First-principles data

compound  space group  method  remark  result
N₆NbSc₅  C2/m  DFT (r2SCAN)  -  states at the Fermi level per eV per atom of its element (Sc 3d) 0.24; states at the Fermi level per eV per atom of its element (Nb 4d) 0.88; states at the Fermi level per eV per atom of its element (N 2p) 0.086
Au₄BaBi₂  I4/mmm  r2SCAN+rVV10  -  absorption of a small sphere in water (400 to 700 nm) 18 μm²/μm³; absorption of a small sphere in water (700 to 1350 nm) 5.6 μm²/μm³
F₆HfIn₂  P3̄m1  r2SCAN+rVV10  elastically unstable  density 5.57 g/cm³
ordered CaCu₂Sn₀.₅Ge₁.₅  P4̄m2  hybrid DFT (HSE06)  -  calculated band gap 0.00 eV